Calculated properties

Calculations on the reaction Si-N + H2O → Si-OH + H-N of one molecule with one Si-N bond in amorphous SiOCN with 11% H (modelled as Si40O40N18C10H14) (at one 1.75 Å bond picked for a low product, with the attacked Si bonded to 2 O and 2 N, and the leaving N to 3 Si at angles of 125° and 126° to the bond) with r2SCAN on r2SCAN+rVV10 geometries (remark: the same calculation in r2SCAN+rVV10 missed its lab check on reaction energies; the glass is a bond-switching model) yield an energy change on reaction, starting from the free gas and the gas-free glass (negative when favoured) of -1.40 eV.
Calculations on the elementary step HCO* → CO* + H* at the Al/Ni-terminated (110) surface of NiAl with RPBE//rev-vdW-DF2 (remark: not checked against measurements) yield a reaction energy with each species adsorbed separately of -0.65 eV.
With RPBE//rev-vdW-DF2, we obtain for the loss of one H atom from adsorbed CHNH to the W(110) surface, leaving HCN* and H* (remark: not checked against measurements) a reaction energy with each species adsorbed separately of -0.78 eV.
Calculations on the reaction CH2NH* → CH2* + NH* on Mo(110) with optB88-vdW//rev-vdW-DF2 (remark: not checked against measurements) yield a reaction energy with each species adsorbed separately of -0.97 eV.
With PBE0-D3(BJ) on r2SCAN+rVV10 geometries, we obtain for the reaction In-O + H2O → In-OH + H-O of one molecule with one In-O bond in In2O3 (amorphous) (at one representative 2.19 Å In–O bond, attacked In coordinated by 6 O, leaving O by 4 In at 98°, 106° and 108° to that bond) (remark: the same calculation in r2SCAN+rVV10 missed its lab check on reaction energies; a learned potential made the glass; other bonds change too; the search is unsure in glasses with a metal; the molecule falls apart with no barrier; the attacked bond doesn't fully break; counted from a lower form of the glass) an energy change on reaction, starting from the free gas and the gas-free glass (negative when favoured) of 0.66 eV.
Calculations on the reaction C6H5S* + H2O → PhSH + OH* at a full inhibitor layer of benzenethiol (bound by PhSH + OH* → C6H5S* + H2O; 4.2 per nm²) on amorphous HfO2 with 6.7 OH per nm² (1.19 nm² cell) with optB88-vdW//r2SCAN+rVV10 (remark: r2SCAN+rVV10 missed its lab check on layers' densities and losses; one patch of a glass that a learned potential made) yield an energy of the adsorbed products relative to the separated reactants of -0.80 eV, a reaction energy to the fully separated products, referenced to the separated reactants of 0.16 eV and a by-product desorption energy of 0.96 eV.
With HSE06-D3(BJ)//r2SCAN+rVV10, we obtain for the reaction O-H* + HfCp(NMe2)3 → O-Hf(C5H5)(NMe2)2* + HNMe2 (HfCp(NMe2)3 = (cyclopentadienyl)tris(dimethylamido)hafnium) at a full inhibitor layer of trimethoxy(propyl)silane (bound by Si(nPr)(OMe)3 + H* → SiC5H13O2* + CH4O; 2.8 per nm²) on amorphous SiO2 surface bearing 4.1 OH groups per nm² (1.45 nm² supercell) (remark: not checked against measurements; one patch of a glass that a learned potential made; the slab has a lower form) a reaction energy to the fully separated products, referenced to the separated reactants of 1.28 eV.
Calculations on the reaction Al-N + H2O → Al-OH + H-N of one molecule with one Al-N bond in AlN (amorphous) (lowest located in a site search for this bond type) with rev-vdW-DF2 on r2SCAN+rVV10 geometries (remark: the same calculation in r2SCAN+rVV10 missed its lab check on reaction energies; a learned potential made the glass; the search is unsure in glasses with a metal; the attacked bond doesn't fully break) yield an energy change on reaction, starting from the free gas and the gas-free glass (negative when favoured) of -1.83 eV.
With r2SCAN on r2SCAN+rVV10 geometries, we obtain for the reaction Si-C + H2O → Si-OH + H-C of one molecule with one Si-C bond in a-SiCN:H with 21 at.% H (modeled as Si46N32C26H28) (at one 1.92 Å bond picked as typical, with the attacked Si bonded to 1 H, 1 N and 2 C, and the leaving C to 4 Si at angles of 97°, 111° and 119° to the bond) (remark: the same calculation in r2SCAN+rVV10 missed its lab check on reaction energies; the glass is a bond-switching model; this glass's gap and easiest reactions may be those of defects) an energy change on reaction, starting from the free gas and the gas-free glass (negative when favoured) of -0.43 eV.
Calculations on the loss of one H atom from adsorbed CH3C(CH2)CH3 to the Cu(111) surface, leaving CH3C(CH)CH3* and H* with optB88-vdW//rev-vdW-DF2 (remark: not checked against measurements) yield a reaction energy with each species adsorbed separately of 0.80 eV.
Calculations on the reaction [C2H5O]* + MoO2Cl2 → Cl* + [C2H5O]MoO2Cl at a full inhibitor layer of ethanol (bound by EtOH + OH* → C2H5O* + H2O; 4.5 per nm²), less one molecule per cell, on hydroxylated m-ZrO2(-111) surface (4.5 bridging OH/nm²) (1.33 nm² supercell) with optB88-vdW//r2SCAN+rVV10 (remark: not checked against measurements) yield a reaction energy to the fully separated products, referenced to the separated reactants of -0.19 eV.
Calculations on the reaction CHCH2CCCH* → CH2CCCH* + CH* on Rh(211) with optB88-vdW//rev-vdW-DF2 (remark: not checked against measurements) yield a reaction energy with each species adsorbed separately of -0.49 eV.
Calculations on *SiICH3 → *SiCH3 + *I on Mo3Si(110) (Si-terminated) with r2SCAN+rVV10//rev-vdW-DF2 (remark: not checked against measurements) yield a reaction energy with each species adsorbed separately of -0.22 eV.
Calculations on the reaction CF3C2H4SH → C3H4F3S* + H* (by S-H scission, on the surface's metal atoms) on clean TiN(100) (1.16 nm² supercell) with rev-vdW-DF2//r2SCAN+rVV10 (remark: not checked against measurements) yield an energy of the adsorbed products relative to the separated reactants of -1.00 eV.
With r2SCAN+rVV10//rev-vdW-DF2, we obtain for AlH(CH3)2F* → AlH(CH3)F* + CH3* on Al-terminated γ-TiAl(110) (remark: this method puts whole depositions too far uphill; the slab's lower magnetic state isn't used) a reaction energy with each species adsorbed separately of -0.06 eV.
With optB88-vdW//rev-vdW-DF2, we obtain for the reaction Co(tmeda)* → Co* + tmeda* on Al/Co-terminated CoAl(110) (tmeda: tetramethylethylenediamine) (remark: this method puts whole depositions too far uphill; the program warned about an electronic state) a reaction energy with each species adsorbed separately of 0.84 eV.